DFT results

According to DFT-LDA, KInS (P21/m) (remark: doubtful: it relaxed to a cell whose proportions differ from the given one's by over 8%) has an elastic Debye temperature of 220.1 K. At the PET-OMAD-S (machine-learned potential) level, In4P3Te (Pm-3m) shows an elastic Debye temperature of 278.9 K. According to DFT (PBEsol), ordered Rb0.5K0.5ZnAs (P-3m1) has an elastic Debye temperature of 264.4 K. According to DFT (PBEsol), MnFe3 (Pm-3m) (remark: doubtful) has an elastic Debye temperature of 630.0 K. According to HSE06 hybrid DFT, Y4PAsBiSb (P2/m) has an elastic Debye temperature of 302.8 K. At the DFT (PBEsol) level, MgAg2SnS4 (P-42m) shows an elastic Debye temperature of 223.1 K. At the DFT (PBEsol) level, ordered GaP0.25As0.5Sb0.25 (Amm2) shows an elastic Debye temperature of 323.1 K. According to PET-MAD-S 1.6 (machine-learned potential), Al4NP2As (Pm) has an elastic Debye temperature of 537.9 K. At the DFT (PBEsol) level, Ni2CuSi (I4/mmm) shows an elastic Debye temperature of 442.4 K. At the DFT (PBEsol) level, TaRuFeZn (F-43m) shows an elastic Debye temperature of 383.5 K. According to DFT (PBEsol), Ta2NbN3 (Amm2) has an elastic Debye temperature of 655.7 K. According to HSE06 hybrid DFT, Ti3In5 (Pmmm) has an elastic Debye temperature of 326.2 K. According to DFT (PBEsol), Sr2TeH2 (I4/mmm) has an elastic Debye temperature of 268.8 K. According to DFT (PBEsol), NbCuSn (P6_3/mmc) has an elastic Debye temperature of 298.7 K. At the SevenNet-0+D3(BJ) (machine-learned potential) level, Ca2ZnH3O3F3 (Cm) shows an elastic Debye temperature of 292.1 K. At the MACE-MPA-0 (machine-learned potential) level, KRbLaYS4 (P2/m) shows an elastic Debye temperature of 279.4 K. At the DFT (PBEsol) level, ordered ZnS0.2Se0.4Te0.4 (R3m) shows an elastic Debye temperature of 259.4 K. At the DFT (PBEsol) level, InGa3N2As2 (R3m) shows an elastic Debye temperature of 287.4 K. According to DFT (PBEsol), CaGaInS4 (P4/nbm) has an elastic Debye temperature of 276.6 K. At the DFT (PBEsol) level, MgScIrRh (F-43m) shows an elastic Debye temperature of 363.4 K. At the DFT (PBEsol) level, Cu2MnSiSe2Te2 (Fmm2) shows an elastic Debye temperature of 232.4 K. According to DFT (PBEsol), LiLaSe2 (R-3m) has an elastic Debye temperature of 231.5 K. According to DFT (PBEsol), CsBa2O6At (R-3) has an elastic Debye temperature of 205.1 K. At the DFT-LDA level, Zr2GaN (R-3m) shows an elastic Debye temperature of 459.5 K. At the DFT (PBEsol) level, Ag2CuPS4 (I-4) shows an elastic Debye temperature of 231.5 K. According to DFT (PBEsol), Ga2SSe2 (Imm2) has an elastic Debye temperature of 247.6 K. At the DFT (PBEsol) level, CuGaAl2 (Cmcm) shows an elastic Debye temperature of 322.3 K. According to PET-MAD-S 1.6+D3(BJ) (machine-learned potential), K4InIBr4 (I4/m) has an elastic Debye temperature of 154.9 K. At the DFT (PBEsol) level, potassium tellurate (I4/mmm) shows an elastic Debye temperature of 419.1 K. According to DFT (PBEsol), LuWO4 (Cmmm) has an elastic Debye temperature of 409.2 K. At the DFT (PBEsol) level, YSi2TaO8 (I-4) shows an elastic Debye temperature of 627.2 K. Experiment gives InAgSe2 (chalcopyrite, I-42d) a Debye temperature of 138 K (single crystal). According to DFT (PBEsol), InAgSe2 (P2/m) has an elastic Debye temperature of 179.1 K.